Computed values

## Sb_2 supported on hydroxylated α-Al2O3 (0001) with 15.3 bridging OH/nm², lowest flat-lying form
r2SCAN+rVV10 results
remark: the flat form isn't level
minimum Sb–Sb distance within the cluster: 2.50 Å
min. distance to a surface oxygen atom: 2.58 Å
q_B(cluster): 0.01 e
net Hirshfeld spin moment of the cluster: 0.0 μB
cluster–substrate binding energy excluding the relaxation of the detached cluster (positive = bound): 0.60 eV

## Sb_4/1T-SnS2 (monolayer), lowest flat-lying form
r2SCAN+rVV10 results
remark: the flat form isn't level
minimum Sb–Sb distance within the cluster: 2.77 Å
min. distance to a surface sulfur atom: 3.59 Å
q_B(cluster): 0.24 e
net Hirshfeld spin moment of the cluster: 0.2 μB
cluster–substrate binding energy excluding the relaxation of the detached cluster (positive = bound): 0.64 eV